Relaxed structures from a DFT study of cleavage through a sheet of Sn on Ru sites in the (0001) plane of Ru (P63/mmc); 3.95 Sn per nm² or 1 per 4 primitive cells of the plane, neutral cell, cut between atomic planes 2.13 Å apart

They can include metastable forms, forms that only their symmetry keeps from distorting, and reference structures, such as a clean host or a free molecule. Many lattices were held, and may come from another functional. Learned potentials proposed many of the starting structures, and made any amorphous part.

A slab (31 Ru and 1 Sn atoms), relaxed in r2SCAN with the first 8 atoms held:
32
Lattice="5.4084 0 0 2.7042 4.6838 0 0 0 27.4" pbc="T T F"
Ru 1.352 0.781 12.641
Ru 4.057 0.781 12.641
Ru 2.704 3.123 12.641
Ru 5.409 3.123 12.641
Ru 2.704 1.561 14.771
Ru 5.409 1.561 14.771
Ru 4.057 3.903 14.771
Ru 6.761 3.903 14.771
Ru 2.703 1.562 6.334
Ru 5.41 1.562 6.334
Ru 4.057 3.903 6.34
Ru 6.761 3.902 6.334
Ru 1.352 0.779 8.375
Ru 4.057 0.781 8.385
Ru 2.706 3.123 8.375
Ru 5.407 3.123 8.375
Ru 2.704 1.562 10.513
Ru 5.409 1.562 10.513
Ru 4.057 3.903 10.519
Ru 6.761 3.902 10.513
Ru 1.352 0.779 16.892
Ru 4.057 0.781 16.885
Ru 2.706 3.123 16.892
Ru 5.407 3.123 16.892
Ru 2.729 1.547 19.005
Ru 5.384 1.547 19.005
Ru 4.057 3.903 19.026
Ru 6.761 3.932 19.005
Ru 1.352 0.788 21.073
Ru 2.698 3.119 21.073
Ru 5.415 3.119 21.073
Sn 4.057 0.781 21.654

A periodic cell of the crystal with a sheet of the guest (Ru31Sn), relaxed in r2SCAN:
{"group": "P-6m2", "cell": {"a": 5.408, "c": 17.147}, "sites": [["Ru", "1d", "1/3", "2/3", 0.5], ["Ru", "2g", 0, 0, 0.1249], ["Ru", "2g", 0, 0, 0.3757], ["Ru", "2h", "1/3", "2/3", 0.2511], ["Ru", "3j", 0.329, 0.1645, 0], ["Ru", "3k", 0.3324, 0.1662, 0.5], ["Ru", "6n", 0.0003, 0.5002, 0.3762], ["Ru", "6n", 0.3293, 0.1646, 0.2529], ["Ru", "6n", 0.5035, 0.007, 0.1309], ["Sn", "1c", "1/3", "2/3", 0]]}
